At the rev-vdW-DF2 level, the reaction CF2C(O)CHC(CF)O* → CC(O)CHC(CF2)O* + F* on Al/Cu-terminated θ-CuAl2(101) shows a C-F bond length in the transition state (breaking bond) of 1.75 Å, an absolute value of the transition-state imaginary frequency, frozen slab of 258 cm^-1, a net Bader charge of the adsorbate at the transition state of -3.53 e and a zero-point energy contribution to the forward activation barrier of -0.08 eV.